Computed values

* TiRuAl4 (space group Amm2): DFT-PBEsol resistivity ρ at 300 K 20 μΩ cm